Simulation summary

WHg3F6 (space group P-31m, #162) | r²SCAN, for the best-conducting or the mean polarisation | lowest plasmon energy ħω_p (highest-conductivity or averaged polarization): 4.41 eV
Ba2YTiO5(OH) (space group Cm) | HSE | theoretical energy gap: 4.5 eV
Cr2CaSe4 (space group P2/m, #10) | r²SCAN | volumetric mass density: 4.77 g/cm^3 | energy relative to the most stable decomposition products: 32 meV atom⁻¹ | cohesive energy E_c: 3.97 eV/atom
BiBr2F (space group Cmc21, #36) | optB86b-vdW | volumetric mass density: 5.76 g/cm^3